Calculated properties

Crystal	Symmetry	Functional	Result	expt.
PtSnTe	Pca21	r2SCAN+rVV10	density 10.59 g/cm³; energy above competing phases -100 meV/atom; cohesive energy 4.61 eV/atom	-
NaAl4W3Re4O27	Pc	DFT (r2SCAN)	density 6.10 g/cm³; energy above competing phases 40 meV/atom; states at Fermi level 0.09 per eV per atom	-
TiSi39C40	Cm	hybrid DFT (HSE06)	density 3.26 g/cm³; energy above competing phases 30 meV/atom	-
AlGa₄In₃Se₁₂S₈	P2, no. 3	r2SCAN+rVV10	density 4.59 g/cm³; energy above competing phases 101 meV/atom; cohesive energy 3.36 eV/atom	-
AgCa₂N	Cmcm, no. 63	DFT-PBEsol	density 4.27 g/cm³; energy above competing phases 5 meV/atom; states at Fermi level 0.14 per eV per atom	-
MoPbCaSrO₆	Pc, no. 7	DFT (r2SCAN)	density 6.15 g/cm³; energy above competing phases 43 meV/atom; cohesive energy 5.43 eV/atom	-
TaZr₃LiN₆	C2, no. 5	DFT (r2SCAN)	density 6.65 g/cm³; energy above competing phases 23 meV/atom; cohesive energy 6.63 eV/atom	-
Nd2Zr2O7	Fd-3m	DFT (r2SCAN)	density 6.30 g/cm³; energy above competing phases -27 meV/atom	density = 6270 kg/m³
AuPd₂Ba₂	Cmcm, no. 63	DFT (r2SCAN)	density 7.88 g/cm³; cohesive energy 3.79 eV/atom; states at Fermi level 0.364 per eV per atom	-
Be₅La₄B₁₁O₂₇F	P1, no. 1	r2SCAN+rVV10	density 4.76 g/cm³; energy above competing phases 30 meV/atom; cohesive energy 6.90 eV/atom	-
InTe2	P-3m1	r2SCAN+rVV10	density 6.81 g/cm³; energy above competing phases 118 meV/atom; cohesive energy 2.79 eV/atom; states at Fermi level 0.54 per eV per atom	-
Ga₂LiGe₂	P3m1, no. 156	DFT (r2SCAN)	density 4.96 g/cm³; cohesive energy 3.15 eV/atom; states at Fermi level 0.32 per eV per atom	-
uzonite (As₄S₅)	-	r2SCAN+rVV10	density 3.36 g/cm³; energy above competing phases 9 meV/atom; cohesive energy 3.23 eV/atom	density = 3.41 g/cm³ (uzonite, from X-ray cell)
PtTiSi	F4̄3m, no. 216	DFT (r2SCAN)	density 8.92 g/cm³; energy above competing phases 9 meV/atom; cohesive energy 6.06 eV/atom	-
PdCoNiAgO₄	P2/m, no. 10	DFT (r2SCAN)	density 7.64 g/cm³; energy above competing phases 23 meV/atom; cohesive energy 4.39 eV/atom; states at Fermi level 0.34 per eV per atom	-
AgNa₂PS₄	I4̄2m, no. 121	DFT (r2SCAN)	density 3.14 g/cm³; energy above competing phases 30 meV/atom; cohesive energy 3.29 eV/atom	-